Computed values

HSE12 predicts that MgMnCoPt (space group P-42m) has a computed band gap of 0.00 eV. PBEsol gives TiV15 (space group Pm-3m) a computed band gap of 0.00 eV. DD-RSH-CAM predicts that Pb2ScBiO6 (space group Fm-3m) (same cell size and shape as Pb2ScNbO6) has a computed band gap of 4.74 eV. HSE06+D3 gives Cl (space group Cmce) (at 3 GPa) a computed band gap of 4.19 eV.